Calculated properties

LaAu4Pd [No. 216] / HISS / density of electronic states g(E) within roughly 0.2 eV on either side of the Fermi level 0.476 states/eV per atom
Ag3Al [R-3m] / r2SCAN+SOC (remark: doubtful) / density of electronic states g(E) within roughly 0.2 eV on either side of the Fermi level 0.234 states/eV per atom / mean Fermi speed 10.42 10⁵ m/s
Ru2IrNi2Al5 [P4mm], +1.5% uniaxial strain along [100] / r2SCAN / density of electronic states g(E) within roughly 0.2 eV on either side of the Fermi level 0.389 states/eV per atom / E(ε) − E(0) 2.026 meV per atom / σ (uniaxial, tension positive) 3.350 GPa
Ru2GeSi [Fm-3m] / MS2 / density of electronic states g(E) within roughly 0.2 eV on either side of the Fermi level 0.176 states/eV per atom / mean Fermi speed 9.235 10⁵ m/s
SrAgSi3 [No. 107], under biaxial strain of +2.4% in the (110) plane, other dimensions fixed / r2SCAN / density of electronic states g(E) within roughly 0.2 eV on either side of the Fermi level 0.225 states/eV per atom / E(ε) − E(0) 11.45 meV per atom / average in-plane stress (tensile positive) 3.674 GPa
Cd7Sn [No. 225] / HSE12 / density of electronic states g(E) within roughly 0.2 eV on either side of the Fermi level 0.281 states/eV per atom
Ti2WCu [No. 123] / vdW-DF-C09 / density of electronic states g(E) within roughly 0.2 eV on either side of the Fermi level 0.968 states/eV per atom / mean Fermi speed 3.375 10⁵ m/s
La2RuLi3 [No. 166] / HSE06 / density of electronic states g(E) within roughly 0.2 eV on either side of the Fermi level 0.348 states/eV per atom
GaAl3N2As2 [No. 156] / HISS / density of electronic states g(E) within roughly 0.2 eV on either side of the Fermi level 0.051 states/eV per atom
MoCuZn [No. 99], lattice fixed to that of MoIrZn / AM05 / density of electronic states g(E) within roughly 0.2 eV on either side of the Fermi level 0.457 states/eV per atom
Au2Cu2SnSb [No. 160] / r2SCAN+SOC / density of electronic states g(E) within roughly 0.2 eV on either side of the Fermi level 0.339 states/eV per atom
LiMoOsGa [F-43m], on the lattice of LiMoOsAl / mBEEF / density of electronic states g(E) within roughly 0.2 eV on either side of the Fermi level 0.100 states/eV per atom
Ti2FeH2 [No. 139] / r2SCAN / density of electronic states g(E) within roughly 0.2 eV on either side of the Fermi level 0.231 states/eV per atom
B19 MoRh [Pmma], -1.2% uniaxial strain along [010] / PBEsol / density of electronic states g(E) within roughly 0.2 eV on either side of the Fermi level 0.768 states/eV per atom / mean Fermi speed 5.232 10⁵ m/s / E(ε) − E(0) 3.430 meV per atom / σ (uniaxial, tension positive) -6.390 GPa
BaCaIrAgN [No. 74], -0.5% isotropic strain within the (001) plane / HSE06 / density of electronic states g(E) within roughly 0.2 eV on either side of the Fermi level 0.374 states/eV per atom / E(ε) − E(0) 0.726 meV per atom / average in-plane stress (tensile positive) -1.057 GPa
GaAl4N2Sb3 [No. 119] / r2SCAN / density of electronic states g(E) within roughly 0.2 eV on either side of the Fermi level 0.350 states/eV per atom